First-principles data

NaCdAs (P4/nmm) / r2SCAN meta-GGA / density: 4.94 g/cm³ / energy above competing phases: 24 meV/atom / cohesive energy: 2.16 eV/atom
La3Mg3Ni2 (C2/m) / r2SCAN meta-GGA / density: 4.99 g/cm³ / energy above competing phases: 22 meV/atom / cohesive energy: 3.47 eV/atom / states at Fermi level: 0.72 per eV per atom
SrB₂O₄ (Pbcn, no. 60) / r2SCAN meta-GGA / density: 3.34 g/cm³ / energy above competing phases: 7 meV/atom / cohesive energy: 6.56 eV/atom
Zr₃GeO₈ (I4̄2m, no. 121) / r2SCAN meta-GGA / density: 5.96 g/cm³ / energy above competing phases: 2 meV/atom / cohesive energy: 6.89 eV/atom